Computed values

r2SCAN+rVV10 predicts that monoclinic CdCl₂·H₂O(0 0 1) surface (space group C2/m) (remark: about 1.2 eV less on a face of like energy) has a semi-local DFT ionization potential (IP) of 8.29 eV and an electron affinity (semilocal DFT) of 7.50 eV.
r2SCAN+rVV10 gives tetragonal cesium potassium silicide CsKSi₂(1 1 2) surface (space group I4₁/acd) (remark: about 0.5 eV more on a face of like energy) a semi-local DFT ionization potential (IP) of 2.36 eV and an electron affinity (semilocal DFT) of 0.85 eV.
r2SCAN+rVV10 gives monoclinic bismuth vanadium tungsten oxide BiVWO₇(0 0 1) surface (space group P2₁) a semi-local DFT ionization potential (IP) of 8.94 eV and an electron affinity (semilocal DFT) of 7.21 eV.
r2SCAN+rVV10 gives the (100) surface of NbOF3 (space group Imm2) a semi-local DFT ionization potential (IP) of 10.02 eV and an electron affinity (semilocal DFT) of 5.99 eV.